First-principles data

[transition-state theory on PBEsol with r2SCAN+rVV10's prefactor] Cu adatom (single) on Cu(100), top layer Cu_3Ag in composition (remark: not checked against measurements; the added element's arrangement is assumed; the prefactor is assumed, and may be tenfold off): exchange rate per path with a surface atom at 25 °C = 460 s⁻¹, exchange rate per path with a surface atom at 100 °C = 48000 s⁻¹, exchange rate per path with a surface atom at 250 °C = 9.6e+06 s⁻¹, exchange rate per path with a surface atom at 400 °C = 1.8e+08 s⁻¹